Calculated properties

Al₄NiAg₃ (R3̄m, rhombohedral) by DFT-PBE -> density of states within about 0.4 eV of the Fermi level 0.388 states/eV per atom, highest zone-centre vibration of the computed cell 301.3 cm⁻¹, energy of mixing from AlAg and AlNi in the R-3m structure 55.79 meV/atom
BeGeAsP (Pm, monoclinic) by DFT-r2SCAN -> density of states within about 0.4 eV of the Fermi level 0.042 states/eV per atom
niccolite (nickel monoarsenide) by DFT-r2SCAN -> density of states within about 0.4 eV of the Fermi level 0.542 states/eV per atom
BaAu₅ (P6/mmm, hexagonal) by DFT-PBEsol -> density of states within about 0.4 eV of the Fermi level 0.401 states/eV per atom
HfZrNb2O8 (Pm), neutral O vacancy (next to 2 Nb and 1 Zr), 24-atom cell by DFT-PBEsol -> density of states within about 0.4 eV of the Fermi level 0.416 states/eV per atom
Ta4NbN5 (P-6m2), neutral Nb-on-Ta antisite (site 2 of 2), 40-atom cell by DFT-PBEsol (remark: doubtful: the average over energy may be far from the value at the Fermi level itself, and can even change the other way) -> density of states within about 0.4 eV of the Fermi level 0.079 states/eV per atom
NbReSi (P6̄2m, hexagonal) by SCAN -> density of states within about 0.4 eV of the Fermi level 0.532 states/eV per atom
nickel (Ni) by AM05 -> density of states within about 0.4 eV of the Fermi level 1.542 states/eV per atom, spin polarisation near the Fermi level -65.38 %, largest spin moment on one atom 0.656 μB [expt.: ordered moment = 0.6 μB (fcc, for Ni, 0 K, neutron diffraction)]